DFT results

r²SCAN gives tetragonal Pb₂BiVO₆ [P4/mmm] (external pressure of 6 GPa) (remark: not the ground state) a magnetic moment of 0.11 μB per atom.

GGA-PBE gives tetragonal MnFeNi₂ [I4̄m2] a magnetic moment of 1.84 μB per atom.

LDA predicts that cubic BaLaFe₂O₆ [Fm3̄m] (ferromagnetic order) has a magnetic moment of 0.63 μB per atom.

revPBE predicts that full-Heusler Ni₂MnSn has a magnetic moment of 1.02 μB per atom. In experiments on it, the saturation moment per atom is 1.05 μB (L2_1 Heusler).

GGA-PBEsol gives monoclinic MnFeCo₂Ni₄ [C2/m] (-3.6% axial strain along [001] at fixed cross-section) a magnetic moment of 1.24 μB per atom.

PBE+U gives cubic RbCu₂FeF₆ [Fm3̄m] a magnetic moment of 0.50 μB per atom.

GGA-PBE predicts that B2 TiAu (remark: doubtful) has a magnetic moment of 0.49 μB per atom.

r²SCAN predicts that ReO3-type FeF₃ [Pm3̄m] (biaxially strained by +0.8% in the (001) plane) has a magnetic moment of 1.25 μB per atom.

r²SCAN gives orthorhombic TiMn₃Ag₂O₈ [Cmc2₁] a magnetic moment of 0.79 μB per atom.

GGA-PBEsol gives FePtCo6 [P4/mmm] (+3.6% shear strain between [001] and [100]) a magnetic moment of 1.60 μB per atom.

r²SCAN predicts that tetragonal Rb₆Ni₂O₅ [P4₂/mnm] has a magnetic moment of 0.00 μB per atom.

GGA-PBE predicts that monoclinic Li₄Nb₃Mn₃Te₂O₁₆ [Cm] (uniaxially strained by -2.4% along [010]) (remark: not the ground state) has a magnetic moment of 0.52 μB per atom.

GGA-PBE gives γ′-Ni₃Al [Pm3̄m] a magnetic moment of 0.18 μB per atom. In experiments on it, the saturation moment per atom is 0.0575 μB (L12).

r²SCAN+rVV10 predicts that orthorhombic Fe₂Co₂PdNi₃ [Pmm2] (biaxially strained by +3% in the (001) plane) has a magnetic moment of 1.52 μB per atom.

GGA-PBE gives NiAs-type CrSb (remark: doubtful: a reported test of magnetic order or of stability may not show what is said of it) a magnetic moment of 1.39 μB per atom.

LDA predicts that tetragonal CsMn₂P₂ [I4/mmm] (biaxially strained by +1.6% in the (001) plane) has a magnetic moment of 0.72 μB per atom.